Computed values

We ran r2SCAN on monoclinic InGaW<sub>6</sub>Te<sub>6</sub> (Pm) and found that its enthalpy of formation is -0.06 eV/atom. When scheelite SrWO4 (I41/a) is calculated with r²SCAN+rVV10, the shear modulus μ is 37 GPa and the Young's modulus (Y) is 96 GPa. We ran r2SCAN on cubic LiScRuTe (F-43m) and found that its bulk modulus B is 119 GPa. When the (111) surface of GeSi7 (P-43m) is calculated with r2SCAN (remark: may be polar), the surface energy is 1.62 J/m². We ran r²SCANh on Ag₁₅BiAl₁₆Se₂₄S₈ (P1) and found that its calculated bandgap energy is 1.46 eV. We ran r2SCAN on a trigonal Ni<sub>2</sub>In<sub>3</sub>(11-20) slab (P-3m1) and found that its adsorption energy of intact H<sub>2</sub>O (r²SCAN) is -0.30 eV. When Pa2GeO6 (C2/c) is calculated with r2SCAN, the magnetic moment per atom is 0.00 Bohr magnetons per atom. When a tetragonal MgAl<sub>2</sub>GeN<sub>4</sub>(111) slab (I-42m) is calculated with r2SCAN (remark: may be polar), the surface energy is 2.65 J/m².